Computed values

compound & system & method & remark & result \\
\hline
amorphous Ga2O3 & O vacancy with one H 2.1 Å away (charge 0; as H on metal; the missing O was bonded to 3 Ga; the metals nearest to the vacant site are Ga at 1.1 Å, Ga at 1.8 Å, Ga at 3.0 Å, Ga at 3.5 Å and Ga at 3.7 Å) & HSE06 on r²SCAN geometries & not checked against measurements; a learned potential made the glass; this form is never the stable one in HSE06 & standard deviation of the whole ESR pattern from In, Ga and H hyperfine splittings 41.4 mT; standard deviation of the whole ESR pattern from In, Ga and H hyperfine splittings (without the nucleus that adds most) 7.4 mT; participation ratio of the spin (as a share of a cell of about 180 atoms) 0.035 \\
amorphous mixed oxide of indium, gallium and zinc in the atomic proportions 4:1:1 & O vacancy holding one H (charge 0; with one electron trapped on metals) & HSE06 on r²SCAN geometries & not checked against measurements; a learned potential made the glass; such forms are almost never the stable ones; most sites may ionize in a larger cell; some sites aren't minima in HSE06; some sites ionize in HSE06; some sites have a separate and much higher structure than the next lower charge's & standard deviation of the whole ESR pattern from In, Ga and H hyperfine splittings (mean over 10 sites) 230.8 mT; standard deviation of the whole ESR pattern from In, Ga and H hyperfine splittings (lowest of 10 sites) 82.7 mT; standard deviation of the whole ESR pattern from In, Ga and H hyperfine splittings (highest of 10 sites) 502.1 mT; scatter (1σ) of the standard deviation of the whole ESR pattern from In, Ga and H hyperfine splittings (over 10 sites) 137.0 mT \\
amorphous Ga-Zn oxide (Ga:Zn = 2:1) & O vacancy holding one H (charge 0; as H on metal; the missing O was bonded to 2 Ga and 1 Zn; nearest metals Ga at 1.7 Å, Ga at 1.9 Å, Zn at 2.0 Å, Zn at 3.1 Å and Ga at 3.3 Å) & HSE06 on r²SCAN geometries & not checked against measurements; a learned potential made the glass; it may ionize in a larger cell; this form is never the stable one in HSE06 & standard deviation of the whole ESR pattern from In, Ga and H hyperfine splittings 121.0 mT; standard deviation of the whole ESR pattern from In, Ga and H hyperfine splittings (without the nucleus that adds most) 8.6 mT; participation ratio of the spin (as a share of a cell of about 170 atoms) 0.024 \\
amorphous indium zinc oxide with an atomic In:Zn ratio of 2:1 & O vacancy with one H 3.3 Å away (charge 0; as H on metal; the missing O was bonded to 1 In and 2 Zn; the metals nearest to the vacant site are In at 2.0 Å, In at 2.0 Å, In at 2.6 Å, In at 2.7 Å and In at 3.8 Å) & HSE06 on r²SCAN geometries & not checked against measurements; a learned potential made the glass; it may ionize in a larger cell; this form is never the stable one in HSE06 & standard deviation of the whole ESR pattern from In, Ga and H hyperfine splittings 242.7 mT; standard deviation of the whole ESR pattern from In, Ga and H hyperfine splittings (without the nucleus that adds most) 144.7 mT; participation ratio of the spin (as a share of a cell of about 170 atoms) 0.058 \\
amorphous In-Ga oxide (In:Ga = 1:2) & O vacancy holding one H (charge 0; as H on metal; the missing O was bonded to 2 In and 2 Ga; nearest metals Ga at 1.8 Å, In at 2.0 Å, In at 2.3 Å, Ga at 2.5 Å and Ga at 3.7 Å) & LAK on r²SCAN geometries & not checked against measurements; a learned potential made the glass; it may ionize in a larger cell; this form is never the stable one in HSE06 & standard deviation of the whole ESR pattern from In, Ga and H hyperfine splittings 161.5 mT; standard deviation of the whole ESR pattern from In, Ga and H hyperfine splittings (without the nucleus that adds most) 27.0 mT; participation ratio of the spin (as a share of a cell of about 180 atoms) 0.022 \\
amorphous mixed oxide of indium, gallium and zinc in the atomic proportions 1:2:1 & O vacancy with one H 2.0 Å away (charge 0; as H on metal; the missing O was bonded to 2 Ga and 1 Zn; the metals nearest to the vacant site are Ga at 1.6 Å, Zn at 2.1 Å, Ga at 2.3 Å, Ga at 3.1 Å and Zn at 3.1 Å) & LAK on r²SCAN geometries & not checked against measurements; a learned potential made the glass; this form is never the stable one in HSE06 & standard deviation of the whole ESR pattern from In, Ga and H hyperfine splittings 59.8 mT; standard deviation of the whole ESR pattern from In, Ga and H hyperfine splittings (without the nucleus that adds most) 4.1 mT; participation ratio of the spin (as a share of a cell of about 170 atoms) 0.041 \\
amorphous mixed oxide of indium, gallium and zinc in the atomic proportions 5:1:6 & O vacancy holding one H (charge 0; as H on metal; the missing O was bonded to 2 In and 2 Zn; nearest metals In at 1.6 Å, In at 2.1 Å, Zn at 2.3 Å, Zn at 3.1 Å and Zn at 3.5 Å) & LAK on r²SCAN geometries & not checked against measurements; a learned potential made the glass; it may ionize in a larger cell; this form is never the stable one in HSE06 & standard deviation of the whole ESR pattern from In, Ga and H hyperfine splittings 794.4 mT; standard deviation of the whole ESR pattern from In, Ga and H hyperfine splittings (without the nucleus that adds most) 9.8 mT; participation ratio of the spin (as a share of a cell of about 160 atoms) 0.026 \\
low-density amorphous InGaZnO$_4$ (4.75 g/cm³) & O vacancy (charge +1) & LAK on r²SCAN geometries & not checked against measurements; a learned potential made the glass; such forms are almost never the stable ones; some sites may ionize in a larger cell & standard deviation of the whole ESR pattern from In, Ga and H hyperfine splittings (mean over 33 sites) 279.2 mT; standard deviation of the whole ESR pattern from In, Ga and H hyperfine splittings (lowest of 33 sites) 51.2 mT; standard deviation of the whole ESR pattern from In, Ga and H hyperfine splittings (highest of 33 sites) 711.4 mT; scatter (1σ) of the standard deviation of the whole ESR pattern from In, Ga and H hyperfine splittings (over 33 sites) 177.0 mT \\